Calculated properties

| compound | system | theory | remark | result |
|---|---|---|---|---|
| gaseous Mo(NtBu)2 | name: bis(tert-butylimido)molybdenum | ωB97M-V//ωB97X-D3(BJ) | - | Mo 4d share of the extra electron's orbital in the relaxed anion 38 %; N 2p share of the extra electron's orbital in the relaxed anion 26 %; Mo 5s share of the extra electron's orbital in the relaxed anion 25 %; share of the extra electron's orbital in the relaxed anion that lies outside the free atoms' occupied shells 7 %; root-mean-square radius of the extra electron's orbital in the relaxed anion 1.9 Å |
| gaseous MoCl4(NCMe) | name: (acetonitrile)tetrachloromolybdenum | ωB97M-V//ωB97X-D3(BJ) | - | Mo 4d share of the extra electron's orbital in the relaxed anion 66 %; Cl 3p share of the extra electron's orbital in the relaxed anion 30 %; root-mean-square radius of the extra electron's orbital in the relaxed anion 1.7 Å |
| gaseous MoO2(NMe2) | name: (dimethylamido)dioxomolybdenum | ωB97M-V//ωB97X-D3(BJ) | - | Mo 4d share of the extra electron's orbital in the relaxed anion 63 %; Mo 5s share of the extra electron's orbital in the relaxed anion 26 %; O 2p share of the extra electron's orbital in the relaxed anion 8 %; root-mean-square radius of the extra electron's orbital in the relaxed anion 1.6 Å |
| gaseous MoBr3 | name: molybdenum tribromide | ωB97M-V//ωB97X-D3(BJ) | - | Mo 4d share of the extra electron's orbital in the relaxed anion 63 %; Br 4p share of the extra electron's orbital in the relaxed anion 33 %; root-mean-square radius of the extra electron's orbital in the relaxed anion 1.9 Å |
| gaseous MoCp(CO) | name: carbonyl(cyclopentadienyl)molybdenum | ωB97M-V//ωB97X-D3(BJ) | a ground state's spin is unsure | Mo 4d share of the extra electron's orbital in the relaxed anion 62 %; C 2p share of the extra electron's orbital in the relaxed anion 15 %; O 2p share of the extra electron's orbital in the relaxed anion 11 %; Mo 5s share of the extra electron's orbital in the relaxed anion 8 %; root-mean-square radius of the extra electron's orbital in the relaxed anion 1.7 Å |
| gaseous MoF3Cl2 | name: dichlorotrifluoromolybdenum | ωB97M-V//ωB97X-D3(BJ) | - | Mo 4d share of the extra electron's orbital in the relaxed anion 66 %; F 2p share of the extra electron's orbital in the relaxed anion 18 %; Cl 3p share of the extra electron's orbital in the relaxed anion 10 %; share of the extra electron's orbital in the relaxed anion that lies outside the free atoms' occupied shells 5 %; root-mean-square radius of the extra electron's orbital in the relaxed anion 1.4 Å |
| gaseous MoCl5(NH2) | name: amidopentachloromolybdenum | ωB97M-V//ωB97X-D3(BJ) | - | Mo 4d share of the extra electron's orbital in the relaxed anion 62 %; Cl 3p share of the extra electron's orbital in the relaxed anion 32 %; root-mean-square radius of the extra electron's orbital in the relaxed anion 1.7 Å |
| gaseous MoBr4 | name: molybdenum tetrabromide | ωB97M-V//ωB97X-D3(BJ) | - | Mo 4d share of the extra electron's orbital in the relaxed anion 62 %; Br 4p share of the extra electron's orbital in the relaxed anion 34 %; root-mean-square radius of the extra electron's orbital in the relaxed anion 1.9 Å |